{"formula": "low-density amorphous structure of InGaZnO4 at 4.75 grams per cubic centimetre", "case": "O atom (of a hydroxyl; neighbours Ga at 1.89 Å (which has 4 O), In at 2.17 Å (5 O); H at 0.977 Å; 0.98 Å from the defect) at interstitial H (charge +1; as a hydroxyl; nearest metals Ga at 2.5 Å, Ga at 2.7 Å, In at 2.8 Å, Ga at 3.3 Å and Ga at 3.9 Å)", "xc": "HSE06 on r²SCAN geometries", "remark": "such values missed their lab check; a learned potential made the glass; includes a lasting rearrangement of the glass; the sign means little, as η is near 1", "¹⁷O quadrupole coupling C_Q (eQV_zz/h) [MHz]": -5.80, "quadrupolar asymmetry parameter η_Q": 0.99}